Task: estimate the HSE06 hybrid DFT result for NiAs-type niobium monosulfide [P6₃/mmc].
Answer: density of states within about 0.2 eV of the Fermi level 0.512 states/eV per atom and mean Fermi velocity 7.262 10⁵ m/s

Q: What does rev-vdW-DF2 give for Al5PtPd2 [I4/mmm] (on the lattice of Al5PtNi2)?
A: The density of states within about 0.2 eV of the Fermi level is 0.200 states/eV per atom.

Task: estimate the PBEsol+SOC result for the Ca-Co-Zn compound Ca₂Co₃Zn [R3̄m].
Answer: density of states within about 0.2 eV of the Fermi level 0.764 states/eV per atom, largest spin moment on one atom 1.218 μB and largest orbital moment on one atom, in size 0.082 μB

Task: estimate the DFT-LDA result for Cr3Si-type Nb₃Si (under biaxial strain of -0.75% in the (001) plane).
Answer: density of states within about 0.2 eV of the Fermi level 1.307 states/eV per atom

Task: estimate the vdW-DF2 result for the Ba-Sr-Ir-Mg compound BaSrIrMg [R3m] (under biaxial strain of -1.2% in the (0001) plane).
Answer: density of states within about 0.2 eV of the Fermi level 0.722 states/eV per atom

Q: What does mBEEF give for CoAl2Sn2 [C2/m]?
A: The density of states within about 0.2 eV of the Fermi level is 0.395 states/eV per atom.

Q: What does DFT (PBEsol) give for Hf2CoN2 [I4/mmm]?
A: The density of states within about 0.2 eV of the Fermi level is 0.363 states/eV per atom and the spin polarisation near the Fermi level is -14.99 %.

Q: What does r2SCAN meta-GGA give for VRu7 [Fm-3m] (remark: doubtful)?
A: The density of states within about 0.2 eV of the Fermi level is 0.955 states/eV per atom.

Task: estimate the vdW-DF-cx result for LaTa₂Si₂C [P4/mmm].
Answer: density of states within about 0.2 eV of the Fermi level 0.537 states/eV per atom

Q: What does v2-sregTM give for Ir3Te4 [R-3m] (+1.6% biaxial strain in the (11-20) plane)?
A: The density of states within about 0.2 eV of the Fermi level is 0.915 states/eV per atom.

Task: estimate the HSE03+SOC result for Ag4Au5Zn [P2/m] (+1% uniaxial strain along [100]).
Answer: density of states within about 0.2 eV of the Fermi level 0.256 states/eV per atom

Q: What does DFT-LDA give for Ru2CuAl4 [R-3m]?
A: The density of states within about 0.2 eV of the Fermi level is 0.280 states/eV per atom.

Q: What does HSE06 hybrid DFT give for Ce₂N₂Cl₅ [Cmmm]?
A: The density of states within about 0.2 eV of the Fermi level is 0.683 states/eV per atom.

Task: estimate the r2SCAN meta-GGA result for the Hf-Zr compound HfZr [P6̄m2] (under biaxial strain of +3% in the (0001) plane).
Answer: density of states within about 0.2 eV of the Fermi level 0.756 states/eV per atom, mean Fermi velocity 3.965 10⁵ m/s, energy relative to the unstrained cell 24.44 meV/atom and mean in-plane stress, positive in tension 5.554 GPa

Q: What does HSE03 give for cesium tetrafluoroaurate (CsAuF₄) [P4/mmm]?
A: The density of states within about 0.2 eV of the Fermi level is 0.102 states/eV per atom.

Q: What does mBEEF give for the Ta-Tc-Ir-In compound TaTcIrIn [P4₂/mmc]?
A: The density of states within about 0.2 eV of the Fermi level is 0.129 states/eV per atom.